First-principles data

| Compound | System | Functional | Remark | Result |
|---|---|---|---|---|
| hydroxylated α-Al2O3(0001), with 15.3 bridging OH per nm² | band of the O-H stretch of hydrogen-bonded OH bonded to two Al (the higher in wavenumber of 2 such; one mode per cell) at the reacting site after the step O-H* + (O)2MoF4* → (O)3MoF3* + HF (earlier: MoF6 binds at O-H and loses F as HF, then the grafted group loses F as HF to another O-H), 1.4 nm² cell | GGA-PBEsol | the product may have lower forms | average bond length for the stretching mode 0.987 Å |
| polar orthorhombic HfO$_{2}$ (space group Pca2_1) with 3.12% of the cations replaced by Al and 3.12% by P | zero stress, single Hf$_{30}$AlPO$_{64}$ SQS, lowest-energy unconstrained switching path found, 32 f.u. reversed | r2SCAN+rVV10 | not checked against measurements; a more distorted form of the stress-free polar phase is lower | ΔE$_{sw}$ (switching barrier) 33.1 meV per formula unit |